Simulation summary

We ran vdW-DF-cx on Pt5Ga3 (space group Cmmm) and found that its DOS within ~0.4 eV of E<sub>F</sub> is 0.309 states/eV per atom.
When W2Ta (space group P-3m1) is calculated with GGA-PBE, the DOS within ~0.4 eV of E<sub>F</sub> is 0.469 states/eV per atom.
When SnSTe (space group No. 156) is calculated with PBE+D3(BJ), the DOS within ~0.4 eV of E<sub>F</sub> is 0.371 states/eV per atom.
We ran r2SCAN+D3(BJ)-ATM on substitutional bismuth on the tantalum site in MoTaS<sub>3</sub>Te (space group No. 156) (1 of 4 replaced) and found that its DOS within ~0.4 eV of E<sub>F</sub> is 0.190 states/eV per atom.
When a neutral vacancy on the aluminum sublattice (next to 2 Ga and 1 Ge) in Al<sub>2</sub>GaSr<sub>2</sub>Ge (space group No. 25) (24 atoms/cell) is calculated with optB88-vdW, the DOS within ~0.4 eV of E<sub>F</sub> is 0.477 states/eV per atom.
We ran r²SCAN on Mo<sub>5</sub>W<sub>3</sub>N<sub>8</sub> (space group No. 187) and found that its DOS within ~0.4 eV of E<sub>F</sub> is 0.364 states/eV per atom.
When Mn2CoNiP2 (space group Pmn21) is calculated with GGA-PBEsol, the DOS within ~0.4 eV of E<sub>F</sub> is 0.610 states/eV per atom, the spin polarization P close to the Fermi level is -46.32 % and the maximum local spin moment is 2.456 μB.
We ran GGA-PBEsol on Au<sub>3</sub>Co (space group No. 221) (remark: doubtful) and found that its DOS within ~0.4 eV of E<sub>F</sub> is 1.164 states/eV per atom.